DFT results

compound  space group  system  method  result
TaYGe  I4/mmm  neutral antisite Ge on the Ta sublattice, 30-site supercell, all Δμ = 0 relative to the elemental phases  r2SCAN  formation energy E_f 0.2 eV
hexagonal iron germanide(10-11) slab  -  film 4.8 angstroms in thickness  PBEsol+SOC  E_vac − EF 4.8 eV